| Crystal | Symmetry | System | Theory | Remark | Highest Γ-point phonon frequency [cm⁻¹] |
|---|---|---|---|---|---|
| CuAgCoBr<sub>4</sub> | I-4, #82 | [110] axis strained uniaxially by +3% | DFT (PBEsol) | without LO-TO splitting | 241 |